Calculated properties

formula  case  functional  remark  d_min(Al–Co), adsorbate Al to surface Co [Å]  shortest bond from adsorbate Al to surface Al [Å]  d_min(C–Co), adsorbate C to surface Co [Å]  d_min(C–Al), adsorbate C to surface Al [Å]  d_min(O–Al), adsorbate O to surface Al [Å]  d(Al–C) in the adsorbate [Å]
Al(C2H5)(C5H7O2) at the Al/Co-terminated CoAl (110) surface  acac: acetylacetonate  rev-vdW-DF2  the program warned about an electronic state  2.43  2.71  2.05  2.49  1.89  1.97